DFT results

We ran RPBE ΔSCF on r2SCAN+rVV10 geometries on a Si atom (bonded to H, and to O and 2 Ru of the surface) of intact adsorbed SiH2 on Ru(0001) with a quarter monolayer of atomic oxygen adsorbed at hcp hollows in a (2×2) arrangement (0.99 nm⁻² coverage) (remark: its lab check passed, but had no case like this; a bond of the surface opens) and found that its Si 2p3/2 core-level binding energy relative to EF (calibrated against one experimental peak) is 99.71 eV.